{"formula": "Pr₂Cd₃Sb₄", "sg": "P6₃mc", "xc": "r2SCAN+rVV10", "remark": "4f moments left out", "magnetic moment per atom [μB/atom]": 0.00}
{"formula": "Sc₂ZrO₄F₂", "sg": "Pbca", "xc": "DFT-HSE06", "computed band-gap energy [eV]": 5.22}
{"formula": "Au₂MoO₆", "sg": "P4₂/mnm", "xc": "DFT-HSE06", "computed Eg^dir [eV]": 1.57}
{"formula": "La₃ZrN₄", "sg": "C2/c", "xc": "DFT-r2SCAN", "V/N [Å3/atom]": 16.5}
{"formula": "BiGaO₂", "sg": "P-1", "xc": "r2SCAN+rVV10", "formation enthalpy [eV per atom]": -1.54}
{"formula": "CsMgCrF₆", "sg": "Imma", "xc": "r2SCAN+U", "computed band-gap energy [eV]": 3.32}
{"formula": "cuprite red copper oxide", "measured": "bulk modulus 110 GPa (cuprite, low-temperature limit)", "xc": "r2SCAN+U+rVV10", "incompressibility [GPa]": 125}
{"formula": "Tl₂Ba₂GeSe₅", "sg": "P2₁", "xc": "DFT-r2SCAN", "V/N [Å3/atom]": 32.2}
{"formula": "(-211) Fe₁₃Si₂ surface", "sg": "P-1", "xc": "DFT-r2SCAN", "work function φ [eV]": 4.72}
{"formula": "MnCrRuO₆", "sg": "P4₂nm", "xc": "r2SCAN+U", "formation enthalpy [eV per atom]": -1.75}
{"formula": "MgCrN₂", "sg": "R-3m", "xc": "DFT-PBEsol", "density ρ [g/cm3]": 4.90, "signed distance to the hull of all other phases (positive above) [meV per atom]": 120, "N(EF) [per eV per atom]": 0.44}
{"formula": "PbCrO4", "sg": "P21/c", "measured": "density 6.1 g/cm³ (crocoite), cohesive energy 2519.2 kJ/mol (298 K)", "xc": "r2SCAN+rVV10", "density ρ [g/cm3]": 6.25, "signed distance to the hull of all other phases (positive above) [meV per atom]": -97, "cohesive energy of the solid [eV per atom]": 4.84}
{"formula": "NaFeSe₂", "sg": "P3m1", "xc": "DFT-r2SCAN", "magnetic moment per atom [μB/atom]": 0.00}
{"formula": "FeCuGe", "sg": "Pbcm", "xc": "DFT-r2SCAN", "shear modulus [GPa]": 38, "Young modulus [GPa]": 103}
{"formula": "TlOsO3", "sg": "R-3", "xc": "r2SCAN+rVV10", "incompressibility [GPa]": 47}
{"formula": "(121) MgAl₂Se₄ surface", "sg": "Pnma", "xc": "r2SCAN+rVV10", "γ_surf [J m-2]": 0.61}
{"formula": "PuFe2", "sg": "Fd-3m", "measured": "ordered moment 1.47 μB (cubic Laves phase (MgCu2 type), for Fe, neutron diffraction or Mössbauer), saturation moment per atom 0.767 μB (C15 Laves (MgCu2 type))", "xc": "DFT-r2SCAN", "maximum on-site magnetic moment [μB]": 5.18, "μ_0M_s [T]": 0.25, "abs(P(EF)) [%]": 80, "lowest energy among non-FM spin configurations, referenced to FM [meV per magnetic atom]": -376}
{"formula": "NdCrO3", "sg": "Pnma", "measured": "ordered moment 2.6 μB (orthorhombic perovskite, for Cr, neutron diffraction)", "xc": "r2SCAN+U", "remark": "4f moments left out", "maximum on-site magnetic moment [μB]": 2.38, "μ_0M_s [T]": 0.00, "lowest energy among non-FM spin configurations, referenced to FM [meV per magnetic atom]": -46}
{"formula": "Cs₂AgW(SH)S₄", "sg": "Pmm2", "xc": "DFT-HSE06", "magnetic moment per atom [μB/atom]": 0.00}
{"formula": "Mo₃Al₄B₂", "sg": "C2", "xc": "DFT-r2SCAN", "density ρ [g/cm3]": 5.70, "signed distance to the hull of all other phases (positive above) [meV per atom]": 197, "cohesive energy of the solid [eV per atom]": 5.10, "N(EF) [per eV per atom]": 0.41}
{"formula": "MnAlF₇", "sg": "C2", "xc": "r2SCAN+U", "density ρ [g/cm3]": 3.65, "signed distance to the hull of all other phases (positive above) [meV per atom]": 15}
{"formula": "Ba₂Tc₃O₈", "sg": "Cmmm", "xc": "DFT-HSE06", "V/N [Å3/atom]": 12.5}
{"formula": "tetragonal barium carbodiimide", "xc": "DFT-HSE06", "computed Eg^dir [eV]": 4.03}
{"formula": "ZnGa₂TiO₆", "sg": "Cm", "xc": "DFT-r2SCAN", "V/N [Å3/atom]": 10.4}